We ran rVV10 on ReMoS$_{3}$Te (P3m1, trigonal) and found that its density of electronic states g(E) within roughly 0.2 eV on either side of the Fermi level is 0.409 states/eV per atom.